Calculated properties

An ordered monolayer of the phosphonic acid C11H26NO3P (R-PO(OH)2 → RPO3H* + H*, R = 11-aminoundecyl, H* on a surface anion) on bare α-Al2O3(0001) (5.11 molecules per nm², 1 per cell) was studied in r2SCAN+rVV10 on rev-vdW-DF2 geometries (remark: this kind of calculation missed its lab check; such changes were mostly too negative; protons moved, so the layer isn't quite the equation's product; includes a rearrangement of the surface), where its coating-induced work function change Δφ from the vacuum level shift under flat-band conditions equals -0.21 eV.
A Cl atom (bonded to 3 Co of the surface) of adsorbed atomic Cl on clean Co(0001) (1.19 nm⁻² coverage) was studied in RPBE ΔSCF on r2SCAN+rVV10 geometries, where its Cl 2p3/2 BE (vs. EF, one-point calibration to experiment) equals 198.75 eV.
Within RPBE//rev-vdW-DF2, MoO2I adsorbed on Mo(111) (remark: the same calculation in rev-vdW-DF2 missed its lab check on binding energies; a pose with a barely broken bond is lower; some starts fell apart, so it may be short-lived) is found to have an adsorption free energy in the harmonic approximation at 200 °C and 10 Pa of -3.88 eV, an adsorption free energy in the harmonic approximation at 300 °C and 10 Pa of -3.57 eV and an adsorption free energy in the harmonic approximation at 400 °C and 10 Pa of -3.26 eV.
An Ir_{Ga} center in zinc-blende GaAs [#216] (charge 0, spin 1, about Cs symmetry, nucleus: Ir with 4 As at 2.38 to 2.41 Å, part of the defect and with the most spin) was studied in r2SCAN on HSE06 geometries (remark: the ground state is unsure), where its net spin within the atom's Voronoi cell equals 0.885 electrons.
A Fe_{Zn} center in ZnInGaO₄ [#160] (ordered structure, charge state +2, 4 unpaired electrons, free-carrier scattering neglected, defect concentration 1 × 10²⁰ cm⁻³) was studied in PBEsol (partly with r2SCAN force constants) + T-matrix and Boltzmann transport (remark: the same calculation in r2SCAN missed its lab check on dopants that give free carriers; the defect's scattering is probably a little low; leaves out scattering by the defect's spin or reorientation; the real, disordered material conducts heat much less well), where its ⟨τph-def⁻¹⟩ at 0.5 THz equals 0.027 ns⁻¹ and its ⟨τph-def⁻¹⟩ at 3 THz equals 43 ns⁻¹.
A Hf atom (in Cl3Hf; bonded to 3 Cl, and to 3 O of the surface) of reacted HfCl4 (split into Cl3Hf (on Ga and O) and Cl (on Ga)) on clean β-Ga₂O₃(010) surface (0.73 nm⁻² coverage) was studied in r2SCAN ΔSCF on r2SCAN+rVV10 geometries (remark: not checked against measurements; the surface is metastable, as it has a lower form; other products may be lower; less sure for a transition metal in a compound), where its Hf 4f7/2 BE shift from Hf with 4 bonded Cl neighbors in HfCl₄ vapor equals -2.00 eV, its initial-state contribution to the hafnium 4f7/2 chemical shift from hafnium with 4 bonded chlorine neighbours in HfCl₄ vapour equals -0.93 eV and its final-state component ΔE_final of the Hf 4f7/2 shift from Hf bonded to 4 Cl in HfCl₄ gas equals -1.07 eV.
a near-interface O vacancy with both H and F added, for a-Al₂O₃ on a-InGaZnO₄ (5.1 Å from interface 1 on the amorphous Al₂O₃ side) was studied in HSE06 hybrid DFT (remark: one site in one model; a metastable level; this method missed its lab check), where its Fermi level above the amorphous InGaZnO₄ VBM at which charge states +1 and 0 have equal formation energy equals 1.43 eV.
The 12 O atoms (those within 4 Å of the defect) at an O vacancy holding one H (charge -1; as H on metal; the missing O was bonded to 3 Ga; nearest metals Ga at 1.6 Å, Ga at 2.1 Å, Ga at 2.9 Å, In at 3.1 Å and In at 3.4 Å) in amorphous ternary oxide containing indium and gallium in a mole ratio of 1 to 2 was studied in r2SCAN meta-GGA (remark: not checked against measurements; a learned potential made the glass; metals trap two of the electrons, and in HSE06 such forms are almost never as stable as charge +1; includes a lasting rearrangement of the glass; without the cell's charged background, about 0.2 eV higher per unit of positive charge), where its average O 1s XPS binding-energy shift (initial-state approximation, referenced to the same atoms without the defect) equals 0.03 eV.